According to CCSD(T)//ωB97X-D3(BJ), gas-phase protolytic ligand exchange between WF₆ and HN(CH₃)₂ forming W(N(CH₃)₂)F₅ and HF (remark: the same calculation in ωB97M-V missed its lab check on transition metals' reaction enthalpies) has a ΔH of reaction at 298 K of -1.5 kJ mol⁻¹.
At the scalar-relativistic r2SCAN level, the isolated neutral Sr–Sn diatomic system (most stable electronic state found within the spin-unrestricted approach) shows a total spin squared ⟨S²⟩ at an interatomic distance of 0.7 Å of 6.01, a total spin squared ⟨S²⟩ at an interatomic distance of 0.8 Å of 0.00, a total spin squared ⟨S²⟩ at an interatomic distance of 0.9 Å of 0.00, a total spin squared ⟨S²⟩ at an interatomic distance of 1 Å of 0.00, a total spin squared ⟨S²⟩ at an interatomic distance of 1.1 Å of 0.00 and a total spin squared ⟨S²⟩ at an interatomic distance of 1.2 Å of 0.00.
According to r2SCAN ΔSCF on r2SCAN+rVV10 geometries, a Cl atom (bonded to Si and Co of the surface; one of 2 alike) of reacted SiCl4 (split into Cl2Si (on Co) and 2 × Cl (on Co and Si)) on bare CoSi2(111), ending in a Si-Co-Si trilayer (coverage 0.91 per nm²) (remark: its lab check passed, but had no case like this; other products may be lower) has a Cl 2p3/2 core-level binding energy relative to EF (calibrated against one experimental peak) of 198.74 eV.
At the HSE06 ΔSCF on r2SCAN geometries level, Zr replacing Ga in CuAu-type GaInAs₂ (In and Ga in alternate (001) planes (the real alloy is mostly random), charge +1, atom: In with 4 As at 2.62 to 2.65 Å, 4.2 Å from the defect) (remark: such values missed their lab check, which had only other elements; one k-point can split like atoms by about 0.3 eV) shows an In 3d core-level shift (CLS) referenced to the ideal bulk crystal of 0.26 eV.
At the PBE0-D3(BJ)//ωB97X-D3(BJ) level, the gas-phase dissociative ionization e⁻ + Ti(MeCp)F3 → TiF3 + MeCp⁺ + 2 e⁻ (remark: not checked against measurements; a ground state's spin is unsure) shows a minimum energy thermochemically required for the reaction at 0 K of 10.96 eV.
According to HSE06 on r2SCAN geometries, the 24 Zn atoms in amorphous-phase InGaZnO₄ (undefected host, quenched structure no. 8) (remark: such values missed their lab check; a learned potential made the glass) has an overall mean magnitude of the ⁶⁷Zn NMR quadrupolar coupling C_Q of 24.6 MHz, an average absolute nuclear quadrupole coupling constant (C_Q) of ⁶⁷Zn for the 19 sites with 4-fold oxygen coordination of 23.5 MHz and an average absolute nuclear quadrupole coupling constant (C_Q) of ⁶⁷Zn for the 4 sites with 5-fold oxygen coordination of 22.3 MHz.
At the HSE06 on r2SCAN+rVV10 geometries level, Ti-doped m-HfO₂ (P21/c), 6.25 cat% Ti (in-plane cell vectors of the polar phase's (111) plane scaled by -3% biaxial strain, own orientation of lowest energy, one special quasi-random Hf₃₀Ti₂O₆₄ cell) (remark: not checked against measurements; the monoclinic phase is strongly distorted) shows a top of the occupied states relative to that of the polar orthorhombic Pca2_1 film, anion-aligned of -0.14 eV and a ΔE_CBM vs polar Pca21 film (anion alignment) of 0.11 eV.
At the rev-vdW-DF2//r2SCAN+rVV10 level, the reaction H(g) → H(surface) on Si(111)-H surface with 6.9 nm⁻² of additional adsorbed H on top of one H per top Si atom (surface area of 1.15 nm² per cell) (remark: r2SCAN+rVV10 missed its lab check on metals; a rebuilt layer, which a real surface needn't reach) shows an average ΔE of reaction over the coverage range from zero to the present coverage of -2.29 eV.